With DFT-r2SCAN, we obtain for Ba3SnO3Te in P6_3mc, no. 186 a ΔEf of -2.30 eV per atom. Calculations on the potassium barium cadmium arsenide K2BaCdAs2 in Pmc2_1, no. 26 with r2SCAN with spin-orbit coupling yield a VBM spin splitting (r2SCAN) of 41 meV, a Rashba parameter at the VBM (r2SCAN) of 0.60 eV Å, a fraction of the valence-band-edge spin texture along a single axis (r2SCAN) of 100 %, an overall weight of one spin axis in the VB-edge spin texture with the r2SCAN meta-GGA of 100 % and a r²SCAN spin-splitting energy ΔE at the CBM of 1 meV. Calculations on the chromium iridium silicide Cr6IrSi in Pm-3, no. 200 with time-dependent LDA yield a main EELS peak energy (TDDFT) of 23.4 eV. Calculations on the thallium tantalum chloride TlTaCl6 in C2/c, no. 15 with G0W0@r2SCAN (with r2SCAN's spin-orbit coupling added) yield a theoretical smallest direct gap from G0W0 with spin-orbit coupling of 4.65 eV and a theoretical ΔEg (direct minus fundamental, SOC-corrected G0W0) of 0.00 eV.